First-principles data

According to r²SCAN on r²SCAN+rVV10 geometries, a surface Ta atom (bonded to 10 Ta, and to Cl of the adsorbate; level with the adsorbate-free surface's top heavy atom; one of 3 alike) beside intact adsorbed SiMe3Cl on clean Ta(110) (adsorbed at a surface density of 0.81 × 10¹⁴ per cm²) (remark: at best metastable, as a reacted form is lower) has a Ta Bader charge (ground state) of -0.03 e, a q_Bader(Ta) with the core hole (hole charge included) of -0.70 e and a spread of initial-state Ta 4f7/2 binding-energy shifts over like sites (maximum minus minimum) of 0.07 eV.